Simulation summary

Formula, Space group, Functional, Highest plasma frequency ωp in any direction [eV], "ωp,max/ωp,mid"
LiSr2Ge3, "Fddd, #70", r2SCAN+rVV10, 1.02, 1.4
Sc2OsC2, "Pnma, #62", r2SCAN+rVV10, 3.32, 1.4